When Ir3Ni [P4/mmm] (on the lattice of Pt3Ni) is calculated with WC, the DOS near EF (about ±0.2 eV) is 1.296 states/eV per atom and the average electron speed at the Fermi level is 3.656 10⁵ m/s.

We ran revTPSS on Rb4Te3Se [Pm] and found that its volume is 39.0 Å3/atom.